ZrRuSi (Pnma)
functional: r²SCAN
elastic modulus c11: 296 GPa
elastic modulus c12: 107 GPa
elastic modulus c13: 154 GPa
elastic modulus c22: 290 GPa
elastic modulus c23: 178 GPa
elastic modulus c33: 278 GPa

Pmnb lithium manganese silicate
functional: r²SCAN+U
energy above the ground-state hull: 0.0 meV/atom
D_calc: 3.16 g/cm^3